Simulation summary

Within PBEsol on HSE06 geometries, the Irᵢ defect in diamond cubic Si [Fd3̄m] (charge 0, spin 1/2, about Cs symmetry, nucleus: Si with 4 Si at 2.35 to 2.36 Å, 8.12 Å from the atom with the most spin, mean of 2 alike) (remark: the isotropic part lacks core polarization) is found to have an isotropic hyperfine interaction with the ²⁹Si nucleus of -13.6 MHz and a silicon-29 dipolar hyperfine coupling constant (A∥ − A_iso)/2 of -1.36 MHz.